Simulation summary

Hf3SSe5 (P3m1), substitutional As on the Se site (site 4 of 5), x_As = 5% | DFT (LDA) (remark: doubtful) | net spin magnetic moment per cell: 0.258 μ_B | maximum local spin moment: 0.055 μ_B
AlGaAsSb (Pmm2), substitutional Fe on the Ga site, x_Fe = 12.5% | hybrid DFT (HSE06) (remark: doubtful: the k-mesh, or the interpolation on it, may be too coarse) | net spin magnetic moment per cell: 3 μ_B